Simulation summary

Compound & Space group & Case & Theory & Remark & Result & experiment \\
\hline
Tl5RbCl5Br & Pmmm & neutral Cl vacancy (site 1 of 3), 24-atom cell & DFT-PBE & doubtful & net magnetic moment of the simulation cell (spin only) 0.111 Bohr magnetons; largest local magnetic moment (spin contribution) 0.006 Bohr magnetons & - \\
PdPtF$_6$ & R-3 & (11-20) slab, 13.2 Å film & PET-MAD-S 1.6 (machine-learned potential) & - & surface energy γ 0.64 J/m^2 & - \\
TlGaSeTe & - & arsenic dopant on a tellurium site (As$_\text{Te}$) in a sheet, 11.1% As & DFT-PBEsol & doubtful & WF 4.83 eV & - \\
Ta2AsP & Imm2 & - & MACE-MPA-0 (machine-learned potential) & - & shear modulus (VRH average) 122.0 GPa; polycrystalline Young's modulus (Hill) 304.5 GPa & - \\
copper indium selenide & P3m1 & (11-20) slab, 8.1 Å film & DFT-PBE & - & E$_{vac}$ − E$_{CBM}$ 4.35 eV & CuInSe2 (I-42d): electron affinity 4.6 eV \\
Au$_2$Cu$_3$ & C2/m & - & EAM (force field) & without LO-TO splitting & maximum zone-center phonon frequency (no LO-TO splitting) 227 1/cm & - \\
hexagonal tungstia & P6/mmm & - & DFT-PBE & - & shear modulus (VRH average) 115.8 GPa; polycrystalline Young's modulus (Hill) 285.6 GPa; elastic constant C$_{11}$ 378.4 GPa; elastic constant C$_{12}$ 86.22 GPa; elastic constant C$_{13}$ 30.01 GPa; elastic constant C$_{33}$ 568.9 GPa & - \\
La3Ga & Pm-3m & (111) surface, 8.6 Å film & DFT-PBE & - & WF 2.99 eV & - \\
CuPt-ordered GaAlAs$_2$ & R3m & (11-20) slab, 8.1 Å film & MACE-MPA-0 (machine-learned potential) & - & surface energy γ 0.61 J/m^2 & - \\
TaPO$_5$ & - & (100) film, about 10 Å thick (on the ordered crystal's own axes) & rVV10 & - & VBM depth below vacuum 7.62 eV & - \\
zirconium diphosphide & Pnma & (010) slab, 5.2 Å film & BLYP & doubtful: it includes the strain energy of another functional's geometry & surface energy γ 0.81 J/m^2 & - \\
HfZrTiN$_3$ & P3m1 & neutral carbon in an interstitial position (C$_\text{i}$), 24-atom cell & DFT-PBE & - & density of states within about 0.4 eV of the Fermi energy 0.293 states/eV per atom & - \\
In$_4$Ga$_3$PAs$_6$ & R3m & - & SevenNet-0 (machine-learned potential) & - & shear modulus (VRH average) 21.33 GPa; polycrystalline Young's modulus (Hill) 55.92 GPa; elastic constant C$_{11}$ 81.10 GPa; elastic constant C$_{12}$ 35.78 GPa; elastic constant C$_{13}$ 31.75 GPa; elastic constant C$_{33}$ 82.81 GPa & - \\
Mo$_3$Sn & - & (0001) film, about 9 Å thick, with Ga for the outermost Sn & DFT-PBEsol & - & mean nearest-neighbour distance 2.646 Å; height difference Δz between the highest and lowest atoms 7.115 Å; minimum distance d$_{min}$ from a substitution site to any atom in the rest of the slab 2.863 Å & - \\
In$_3$P$_2$Sb & Imm2 & (010) slab, 12.9 Å film & hybrid DFT (HSE06) & - & theoretical min. direct gap 1.119 eV & - \\
TiSnS$_3$Se & P3m1 & neutral oxygen in an interstitial position (O$_\text{i}$), under +1.6% of biaxial strain in the (0001) plane, 24-atom cell & PBE0 & doubtful: the cells may differ in a second way, such as a distortion that only some of them made, so their differences needn't come from the stated change & theoretical maximum gap around the Fermi energy 2.151 eV; theoretical HOMO-LUMO gap 2.151 eV & - \\
Hf$_8$C$_5$ & R-3m & neutral vacant hafnium site (Va$_\text{Hf}$) (4-fold site), 26-atom cell, C-rich & PET-OMAD-S (machine-learned potential) & - & ΔE$_f$ 4.32 eV & - \\
MoSeTe & P-6m2 & - & hybrid DFT (HSE06) & - & theoretical maximum gap around the Fermi energy 0.992 eV; theoretical HOMO-LUMO gap 0.992 eV & - \\
Cu3Au-type Ni$_3$Mn & - & (111) slab, 6.1 Å film & PET-OMat-S (machine-learned potential) & - & surface energy γ 2.06 J/m^2 & - \\
BaSeS & Cc & (010) slab, 9.8 Å film & DFT (r2SCAN) & - & theoretical E$_g$ 1.54 eV & - \\
TaFe & Pm-3m & - & EAM (force field) & - & Debye temperature Θ$_D$ from the average sound velocity 259.3 K & - \\
β-lithium metagallate & - & (100) slab, 8.1 Å film & MACE-MPA-0 (machine-learned potential) & - & surface energy γ 1.20 J/m^2 & - \\
HfNiSi$_2$ & Pmn2$_1$ & palladium dopant on a nickel site (Pd$_\text{Ni}$), 12.5% Pd & DFT-PBEsol & - & density of states within about 0.4 eV of the Fermi energy 0.311 states/eV per atom & - \\
B1 sodium iodide & - & neutral fluorine in an interstitial position (F$_\text{i}$), 32-atom cell & DFT-PBEsol & - & displacement d$_{max}$ of the most displaced host atom 0.528 Å & - \\
bulk Janus 3R-MoSSe & - & - & MACE-MPA-0 (machine-learned potential) & doubtful: it includes the strain energy of another functional's geometry & ΔH$_f$ -0.74 eV/atom & - \\
InSc$_2$N$_3$ & Immm & - & DFT (LDA) & - & cell volume per atom 11.4 A^3/atom & - \\
HfZr4N5 & R-3m & - & DFT-PBE & - & lattice parameter along the a axis 3.241 Å; c 39.72 Å & - \\
YSc$_4$Al$_2$InN$_8$ & Pm & - & DFT-PBE & - & cell volume per atom 11.4 A^3/atom & - \\
Ti$_2$HfCN$_2$ & Immm & (010) slab, 8.9 Å film & DFT (LDA) & - & theoretical E$_g$ 0.00 eV & - \\
RuSi$_2$ & Fm-3m & - & RPBE & doubtful & density of states within about 0.4 eV of the Fermi energy 0.634 states/eV per atom & - \\
Bi$_2$FeAlO$_6$ & R3 & germanium dopant on an aluminum site (Ge$_\text{Al}$), 1 in 4 & WC & doubtful: it includes the strain energy of another functional's geometry & ΔE$_{sub}$ 3.60 eV & - \\
GaAl$_3$PSb$_3$ & Pm & - & DFT (r2SCAN) & - & mean Sb–neighbor distance (4 nearest neighbors) 2.649 Å & - \\